Mg-Y-Sc compound MgYSc [P4/nmm]
functional: DFT-PBEsol
formation energy from the elements: 0.0 eV/atom

Ba2RhNi [R3m]
functional: hybrid DFT (HSE06)
remark: doubtful: it includes the strain energy of another functional's geometry
formation energy from the elements: -0.2 eV/atom

MgCdGa7 [Imm2]
functional: DFT (r2SCAN)
formation energy from the elements: 0.1 eV/atom

MgGa5O8 (magnesium gallium oxide) [F-43m]
functional: AM05
remark: doubtful: it includes the strain energy of another functional's geometry
formation energy from the elements: -1.9 eV/atom

ordered Ba0.25Sr0.75O2 [Immm]
functional: DFT (r2SCAN)
formation energy from the elements: -2.1 eV/atom

Tl4Cr2F2I5Cl [C2/m]
functional: DFT (r2SCAN)
formation energy from the elements: -1.3 eV/atom

Hf-Ga-Bi compound Hf6GaBi2 [P-62m]
functional: LAK
remark: doubtful: it includes the strain energy of another functional's geometry
formation energy from the elements: -0.2 eV/atom

Mg-Y-Lu-Co compound Mg3YLu3Co2 [Pm]
functional: OFR2
remark: doubtful: it includes the strain energy of another functional's geometry
formation energy from the elements: -0.1 eV/atom

TaMoS2Se2 [Pmc21]
functional: HSE06+D3(BJ)
remark: doubtful: it includes the strain energy of another functional's geometry
formation energy from the elements: -1.0 eV/atom

Zr3VMo2Ge4 (zirconium vanadium molybdenum germanide) [Amm2]
functional: TM
formation energy from the elements: -0.7 eV/atom

ordered AgGe2As2.5P0.5 [P1]
functional: DFT (r2SCAN)
formation energy from the elements: 0.0 eV/atom

PtPdNi2SiGe3 [Pm]
functional: DFT-PBEsol
formation energy from the elements: -0.5 eV/atom

Zn3Hg2Se2Te3 [Cm]
functional: PET-OMAD-S (machine-learned potential)
formation energy from the elements: -0.3 eV/atom

Sc8P2TeSeS4 [C2/m]
functional: SOGGA
remark: doubtful: it includes the strain energy of another functional's geometry
formation energy from the elements: -1.7 eV/atom

WPt3Ni [C2/c]
functional: BEEF-vdW
remark: doubtful: it includes the strain energy of another functional's geometry
formation energy from the elements: -0.2 eV/atom

HfPo [P63/mmc]
functional: DFT (r2SCAN)
formation energy from the elements: -0.2 eV/atom

KZrF5 (potassium zirconium fluoride) [Immm]
functional: hybrid DFT (HSE06)
formation energy from the elements: -3.7 eV/atom

TiSiSb [P4/nmm]
functional: hybrid DFT (HSE06)
remark: doubtful: it includes the strain energy of another functional's geometry
formation energy from the elements: -0.5 eV/atom

SrLa4Se5 [I4/mmm]
functional: BEEF-vdW
remark: doubtful: it includes the strain energy of another functional's geometry
formation energy from the elements: -2.0 eV/atom

CsRb2Ag3As2 (cesium rubidium silver arsenide) [R-3m]
functional: hybrid DFT (HSE06)
formation energy from the elements: -0.4 eV/atom

Cu4Tl3InTe8 (copper thallium indium telluride) [C2]
functional: SevenNet-l3i5 (machine-learned potential)
formation energy from the elements: -0.2 eV/atom

BaCuSbSe3 [P21/m]
functional: DFT (LDA)
remark: doubtful: it includes the strain energy of another functional's geometry
formation energy from the elements: -0.8 eV/atom

Mo2CoNi2Si4 (molybdenum cobalt nickel silicide) [P-3m1]
functional: hybrid DFT (HSE06)
remark: doubtful: it includes the strain energy of another functional's geometry
formation energy from the elements: -0.1 eV/atom

V8O (vanadium oxide) [P42/mnm]
functional: DFT (r2SCAN)
formation energy from the elements: -0.5 eV/atom

Y-Nb-Ru compound Y3NbRu4 [P4/mmm]
functional: hybrid DFT (HSE06)
remark: doubtful: it includes the strain energy of another functional's geometry
formation energy from the elements: -0.5 eV/atom

Ca-Ag-Zn compound Ca3Ag2Zn [P4/mmm]
functional: hybrid DFT (HSE06)
remark: doubtful: it includes the strain energy of another functional's geometry
formation energy from the elements: -0.2 eV/atom

MgCdSSe [P4/mmm]
functional: DFT (r2SCAN)
formation energy from the elements: -1.1 eV/atom

Cd4HgS2TeSe2 [Cm]
functional: DFT (r2SCAN)
formation energy from the elements: -0.6 eV/atom

Ag3VTe4 [P-43m]
functional: vdW-DF3-opt2
remark: doubtful: it includes the strain energy of another functional's geometry
formation energy from the elements: -0.1 eV/atom

ScNiP (scandium nickel phosphide) [Pnma]
functional: PET-OMat-S (machine-learned potential)
formation energy from the elements: -1.2 eV/atom

Fe-Pt-Ni compound Fe4Pt4Ni5 [I4/m]
functional: PET-OMat-S (machine-learned potential)
formation energy from the elements: -0.1 eV/atom

BaGeO3 [P212121]
functional: DFT (LDA)
remark: doubtful: it includes the strain energy of another functional's geometry
formation energy from the elements: -2.7 eV/atom